Simulation summary

[HSE] monoclinic HfO2 in P21/c, interstitial Ag, net spin 1 μB at charge +2 and 0 μB at charge +1 (remark: one vibration describes it poorly; such values missed their lab check): Huang Rhys factor (charge +2, from the geometry of charge +1) = 86, effective phonon energy (charge +2, along the +2/+1 configuration coordinate) = 13 meV, Huang Rhys factor (charge +1, from the geometry of charge +2) = 82, effective phonon energy (charge +1, along the +2/+1 configuration coordinate) = 15 meV, emission width at 0 K (electron capture at charge +2) = 0.40 eV
[ωB97X-D3(BJ)] gaseous WCl5(OH2)⁻, triplet, anion of: aquapentachlorotungsten: Hirshfeld charge on the W atom = 0.32 e, least positive Hirshfeld charge on one Cl atom = -0.35 e, most positive Hirshfeld charge on one Cl atom = -0.22 e, Hirshfeld charge on the aqua ligand = 0.14 e, Hirshfeld spin population on the W atom = 1.57, lowest Hirshfeld spin population on one Cl atom = 0.05
[r²SCAN] amorphous InGaZnO4 of low density (5.24 g/cm³), 10 O atoms (those within 4 Å of the defect) at an O vacancy holding one H (charge +1; as H on metal; the missing O was bonded to 1 In, 1 Ga and 1 Zn; nearest metals Ga at 1.6 Å, Zn at 2.1 Å, In at 2.5 Å, Zn at 3.0 Å and In at 3.6 Å) (remark: not checked against measurements; a learned potential made the glass; without the cell's charged background, about 0.2 eV higher per unit of positive charge): mean initial-state O 1s binding-energy shift (relative to the same atoms without the defect) = 0.16 eV
[HSE06 on r2SCAN geometries] amorphous In-Ga-Zn oxide (In:Ga:Zn = 2:1:1), In atom (neighbours O at 2.11, 2.13, 2.15, 2.20 and 2.34 Å; nearest metal Ga at 2.96 Å; 2.34 Å from the defect) at an O vacancy (charge +1; the missing O was bonded to 4 In; nearest metals In at 1.9 Å, In at 2.3 Å, In at 2.5 Å, In at 2.7 Å and In at 3.6 Å) (remark: a learned potential made the glass; this form is never the stable one in HSE06): net s spin on the atom (in its PAW sphere) = 0.013 electrons, net p spin on the atom (in its PAW sphere) = 0.014 electrons, net d spin on the atom (in its PAW sphere) = 0.006 electrons
[r²SCAN] amorphous In-Zn oxide (In:Zn = 1:1), O atom (neighbours Zn at 1.93 Å (which has 4 O), Zn at 1.96 Å (4 O), In at 2.06 Å (5 O), Zn at 2.23 Å (4 O); 2.31 Å from the defect) at interstitial H (charge 0; as H on metal; nearest metals Zn at 1.7 Å, Zn at 1.9 Å, Zn at 2.5 Å, Zn at 3.1 Å and Zn at 3.1 Å) (remark: a learned potential made the glass; the structure isn't a minimum in HSE06; this form is never the stable one in HSE06): isotropic ¹⁷O hyperfine coupling = -49.4 MHz, principal ¹⁷O hyperfine value (smallest in size) = -34.7 MHz, principal ¹⁷O hyperfine value (middle in size) = -34.9 MHz, principal ¹⁷O hyperfine value (largest in size) = -78.6 MHz
[ωB97M-V//ωB97X-D3(BJ)] the gas-phase ion-pair formation e⁻ + SnH(vinyl) → Sn(vinyl)⁺ + H⁻ + e⁻ (remark: not checked against measurements): thermochemical threshold energy at 0 K = 8.55 eV
[r2SCAN+rVV10] clean W(110), reaction [C2H5S]* + MoCl5 → Cl* + [C2H5S]MoCl4 at a full inhibitor layer of ethanethiol (bound by EtSH → C2H5S* + ½ H2; 6.1 per nm²), 1.48 nm² supercell: Bader charge of the reacting W atom at the transition state = 0.38 e, Bader charge of the reacting S atom at the transition state = -0.52 e, Bader charge of the reacting Mo atom at the transition state = 1.60 e, Bader charge of the reacting Cl atom at the transition state = -0.62 e
[r²SCAN] c-BN, H_i–O_N, charge state 0: Bader charge of B (one atom 0.6 Å from the defect's centre) = 2.11 e, Bader charge of N (mean over 3 atoms 1.6 Å from the defect's centre) = -2.20 e, Bader charge of B (mean over 6 atoms 2.6 Å from the defect's centre) = 2.21 e, Bader charge of N (mean over 3 atoms 3.1 Å from the defect's centre) = -2.19 e, Bader charge of N (one atom 3.9 Å from the defect's centre) = -2.20 e
[HSE06 on r2SCAN+rVV10 geometries] m-ZrO2 (111) slab in vacuum (P21/c, 3 cation layers), without adsorbed species (remark: this method missed its lab check; the k-mesh can miss a band edge): ionisation energy (from the bulk band edge, mean of both faces) = 7.91 eV
[r2SCAN ΔSCF on r2SCAN+rVV10 geometries] (101) face of alpha-cristobalite SiO2 carrying 4.9 hydroxyls per square nanometre as single silanols, C atom (in C8H11O2Si; bonded to 3 H and O; one of 2 alike) of the adsorbed product of the step O-H* + SiPh(OMe)3 → O-SiPh(OMe)2* + MeOH, adsorbed at a surface density of 0.61 × 10¹⁴ per cm² (remark: its lab check passed, but had no case like this; the product may have lower forms): core-level C 1s binding energy (from the vacuum level of the adsorbate-free surface, calibrated to one measured line) = 292.20 eV
[RPBE//rev-vdW-DF2] elementary step Al(CH3)Cl* + * → Al(CH3)* + Cl* on Mo(111): activation barrier from the adsorbed reactant = 0.17 eV
[r2SCAN (VASP)] cubic AsGa in F-43m, #216, C on As's site at the intrinsic stacking fault on (111), charge q = -1, vs. the same site in the bulk on the polar fault's lower-energy side (remark: not checked against measurements; uncertain by about 0.005 eV from the potential step across the fault): site energy (0.4 Å from the fault's middle towards the anion face, in hexagonal stacking) = 0.064 eV, site energy (2.9 Å from the fault's middle towards the cation face, in hexagonal stacking) = 0.052 eV, site energy (3.7 Å from the fault's middle towards the anion face, in cubic stacking) = 0.015 eV, site energy (10.2 Å from the fault's middle towards the anion face, in cubic stacking) = 0.000 eV
[r2SCAN+rVV10//rev-vdW-DF2] the reaction Ti(NH3)I3* → Ti(NH2)I3* + H* on N/Ti-terminated TiN(100) (remark: this method puts whole depositions too far uphill): reaction energy (each species adsorbed separately) = -0.60 eV
[PBE0-D3(BJ)//ωB97X-D3(BJ)] the gas-phase dissociative electron attachment e⁻ + CF2 → CF⁻ + F (remark: not checked against measurements): thermochemical threshold energy at 0 K = 4.66 eV
[rev-vdW-DF2] CH3CO adsorbate on Ru(10-15) (remark: this method missed its lab check): formation energy (against CH4(g), H2O(g) and H2(g)) = 1.11 eV
[r²SCAN] a regular C-C bond with added H near the interface of SiO2 on the polar faces of 4H-SiC (model 4), 1.1 Å into the 4H-SiC from interface 1, the Si face, (0001), of 4H-SiC against SiO2 (remark: one site in one model; the defect moves or rebonds away from this site; not checked against measurements): binding energy (positive if bound) relative to interstitial H 7.2 Å into the 4H-SiC (Fermi level at the CBM of 4H-SiC) = 1.17 eV
[LDA] Ce-doped polar orthorhombic HfO2 (Pca2₁) with Ce on 12.5% of cation sites, mechanically free, single Hf28Ce4O64 SQS, monodomain, long axis as 1, polarization as 3, sign of P taken from the fluorite reference (remark: not checked against measurements): elastic constant C44 = 89 GPa, elastic constant C55 = 89 GPa, elastic constant C66 = 126 GPa
[HSE06 (partly with r2SCAN force constants) + T-matrix and Boltzmann transport] zinc-blende AlP, Si_i, q = +2, n_def = 1 × 10²⁰ cm⁻³, no scattering by free carriers (remark: the same calculation in r2SCAN missed its lab check on dopants that give free carriers; the defect's scattering is probably a little low; rough, as an atom is too loosely held to be harmonic): lattice thermal conductivity at 300 K (free paths limited by boundaries to 20 nm) = 10.1 W/(m K), lattice thermal conductivity at 300 K (free paths limited by boundaries to 100 nm) = 19.1 W/(m K), lattice thermal conductivity at 300 K (free paths limited by boundaries to 1000 nm) = 28.7 W/(m K)
[harmonic transition-state theory on RPBE//rev-vdW-DF2] Al(C2H5)3Cl* dissociation to Al(C2H5)2Cl* + C2H5* on Al3Ta(110)-Al (remark: only an estimate, as no saddle converged): log10 of the forward rate constant in s⁻¹ (200 °C) = 8.6, log10 of the forward rate constant in s⁻¹ (300 °C) = 9.4, log10 of the forward rate constant in s⁻¹ (400 °C) = 9.9, log10 of the backward rate constant in s⁻¹ (300 °C, per site at unit coverages) = 6.6
[ωB97M-V without VV10//ωB97X-D3(BJ)] gaseous TaCl4(OH), name: tetrachloro(hydroxo)tantalum: dipole moment = 1.58 D
[scalar-relativistic CCSD(T)] an isolated pair of neutral Ta and Bi atoms, lowest electronic state found, head-on collision, by centre-of-mass energy (remark: not checked against measurements): distance of closest approach (at 300 eV) = 1.037 Å
[r2SCAN with a full core hole] amorphous 4:2:3 indium-gallium-zinc oxide, O atom (neighbours Ga at 1.89 Å (which has 4 O), Zn at 1.98 Å (4 O), Zn at 2.01 Å (4 O), Zn at 2.03 Å (5 O)), quenched sample no. 2, free of defects, convolved with a 1 eV broadening function, energies calibrated on the observed peak of ZnO (remark: not checked against measurements; a learned potential made the glass): peak cross-section of the O K-edge absorption (1st of 2 peaks) = 1.04 Mb, peak cross-section of the O K-edge absorption (2nd of 2 peaks) = 0.91 Mb
[ωB97M-V//ωB97X-D3(BJ)] gas-phase oxidative addition Rh(EtCp) + SiH4 → RhH(EtCp)(SiH3) (remark: this method missed its lab check on activation energies): transition-state enthalpy at 298 K (relative to the separated reactants, triplet path, step 2 of 2) = -60.7 kJ/mol
[GGA-PBEsol] polar orthorhombic (Pca21) HfO2 with Co on 6.25% of the cation sites and compensating vacancies on 3.12% of the O sites, stress-free, one quasi-random Hf30Co2O62 cell (remark: not checked against measurements): mean optical permittivity = 5.17